{"compound": "TiMnSb₂", "space_group": "P3̄m1", "method": "SCAN", "magnetic moment [μB/atom]": 1.1}
{"compound": "NaPdSb", "space_group": "P63/mmc", "method": "PET-OMat-S (machine-learned potential)", "lowest optical phonon at the zone centre (negative if imaginary) [cm⁻¹]": -38.80}